When Cu4BrCl5 (space group Pmmn) is calculated with r2SCAN+U, the calculated band gap is 0.07 eV.
When CaBi₂RhO₆ (space group P2₁/c) is calculated with r²SCAN, the modulus of rigidity (G) is 50.3 GPa, the tensile modulus is 124 GPa, the ν is 0.23, the ρ_calc is 7.96 g/cm^3, the bulk modulus is 74.4 GPa and the universal elastic anisotropy index is 0.22.
When YCuS₂ (space group P-42₁m) is calculated with r²SCAN, the formation energy relative to the convex hull is 46 meV/atom, the cohesion energy is 5.04 eV per atom and the ρ_calc is 4.38 g/cm^3.
When SrPdAg (space group Cmcm) is calculated with r²SCAN, the reflectivity at 450 nm is 37 %, the reflectivity at 550 nm is 52 %, the reflectivity at 633 nm is 59 % and the reflectivity at 650 nm is 60 %.
We ran r2SCAN+rVV10 on C₆H₁₃NO₃ (space group P-1) and found that its formation energy relative to the convex hull is 134 meV/atom, its cohesion energy is 4.32 eV per atom and its ρ_calc is 1.35 g/cm^3.
When Pb₂Cd₃(SeO₃)₄I₂ (space group P2/c) is calculated with r2SCAN shifted to the HSE06 gap+SOC, the absorption threshold for vertical transitions at α = 1 μm⁻¹ is 3.65 eV, the calculated absorption edge offset above Eg is 0.08 eV, the absorption threshold for vertical transitions at α = 10 μm⁻¹ is 3.91 eV, the α_dir(589 nm) is 0.00 per μm and the ideal solar cell efficiency for a 0.5 μm thick absorber with direct absorption only is 0.8 %.
When Sr₂AmMoO₆ (space group P2₁/c) is calculated with r2SCAN+U, the net magnetic moment μ is 0.70 Bohr magnetons per atom.
We ran r²SCAN on Y₃Pt₄Al₄ (space group Immm) and found that its L* value is 78, its color coordinate a* is 5, its colour coordinate b* is 6 and its CIELAB chroma is 7.
We ran r2SCAN+rVV10 on SrTeO3·H2O (space group P21/c) and found that its CBM effective mass is 2.10 mₑ.
We ran r2SCAN+rVV10 on Sr3EuN2I2 (space group P3m1) and found that its m* of holes parallel to the (001) plane is 46 mₑ.
When KPbBiBr₆ (space group P-31c) is calculated with r2SCAN+rVV10, the formation energy relative to the convex hull is 33 meV/atom, the cohesion energy is 2.86 eV per atom, the ρ_calc is 4.61 g/cm^3 and the spin-orbit-corrected formation energy per atom is -1.068 eV per atom.
When MgZrZn (space group I4mm) is calculated with r²SCAN, the electronic DOS at the Fermi energy is 0.53 per eV per atom.